Heusler HfNi2Al, in the HfNi2Ga lattice by PBEsol -> magnetization M 0.0 μ_B/atom